Calculated properties

Calculations on Mg3Sb2P4 [P-43m] (+3.6% equibiaxial strain in (001)) with PBEsol yield a softest optical mode frequency at q = 0 (negative if unstable) of 68.26 cm⁻¹. With PBEsol, we obtain for LiLaIn6 [P4/mmm] (+3% uniaxial strain along [110], other dimensions held) a softest optical mode frequency at q = 0 (negative if unstable) of 46.25 cm⁻¹. With PBE, we obtain for wurtzite AlSb [P63mc] (+3% shear strain between [11-20] and [0001]) a softest optical mode frequency at q = 0 (negative if unstable) of 47.18 cm⁻¹. Calculations on A15 Ti3Ir [Pm-3n] (-2.4% strain applied along the [111] axis) with PET-MAD-S 1.6 (machine-learned potential) yield a softest optical mode frequency at q = 0 (negative if unstable) of 120.7 cm⁻¹. Calculations on ordered In0.75Ga0.25Se [I-42m] with LDA yield a softest optical mode frequency at q = 0 (negative if unstable) of -37.77 cm⁻¹. Calculations on InGaSe2 [P63mc] (-1% biaxial strain in the (0001) plane) with PBE+D3(BJ) yield a softest optical mode frequency at q = 0 (negative if unstable) of 18.08 cm⁻¹. Calculations on Ce2S2Te [P-3m1] with PBE yield a softest optical mode frequency at q = 0 (negative if unstable) of 71.68 cm⁻¹. Calculations on ordered CuCl0.2Br0.8 [I4/mmm] with PBEsol+D3 yield a softest optical mode frequency at q = 0 (negative if unstable) of -34.94 cm⁻¹.